Calculated properties

6H-Ba₃NiO₉Ru₂ / r2SCAN+U / highest phonon frequency 749 cm-1 / mean phonon frequency 304 cm-1 / Debye temperature of the mean phonon frequency 584 K / widest phonon gap 25 cm-1 / zero point energy 56.6 meV/atom / isochoric specific heat at 298 K 0.372 J/(g K)